- GaZnRhIr (space group No. 216), ε_biax = +3% in the (110) plane: r2SCAN density of states within about 0.2 eV of the Fermi level 0.251 states/eV per atom, mean Fermi velocity 8.988 10⁵ m/s, energy relative to the unstrained cell 26.31 meV/atom, mean in-plane stress, positive in tension 9.677 GPa
- MgSc3N (space group Pm-3m): OFR2 density of states within about 0.2 eV of the Fermi level 0.984 states/eV per atom
- LaRu2Ga2 (space group I4/mmm): WC density of states within about 0.2 eV of the Fermi level 0.753 states/eV per atom
- InMg₂ (space group No. 189), lattice fixed to that of Mg₂Ge: PBEsol density of states within about 0.2 eV of the Fermi level 0.455 states/eV per atom
- AgPdRhTa (space group No. 47): r2SCAN density of states within about 0.2 eV of the Fermi level 1.000 states/eV per atom, mean Fermi velocity 2.945 10⁵ m/s
- ZrTiGe (space group No. 46), lattice fixed to that of TiNbGe: MS0 density of states within about 0.2 eV of the Fermi level 0.477 states/eV per atom
- Co₂MgP₂ (space group No. 139): r2SCAN density of states within about 0.2 eV of the Fermi level 0.478 states/eV per atom
- SnCuAu₂ (space group No. 160): rev-vdW-DF2 density of states within about 0.2 eV of the Fermi level 0.347 states/eV per atom, mean Fermi velocity 9.735 10⁵ m/s
- ScPb (space group Cmcm): N12 density of states within about 0.2 eV of the Fermi level 0.658 states/eV per atom, mean Fermi velocity 3.965 10⁵ m/s
- rocksalt zirconium mononitride (space group No. 225), ε_biax = -1.5% in the (111) plane: HSE06 density of states within about 0.2 eV of the Fermi level 0.278 states/eV per atom, mean Fermi velocity 11.66 10⁵ m/s
- Ni₂LaMgP₂ (space group No. 164), ε_biax = -1.5% in the (112̄0) plane: LAK density of states within about 0.2 eV of the Fermi level 0.449 states/eV per atom
- SnSc₂Se (space group No. 166), lattice fixed to that of Sc₂GeSe: HSE12 density of states within about 0.2 eV of the Fermi level 0.224 states/eV per atom, mean Fermi velocity 6.474 10⁵ m/s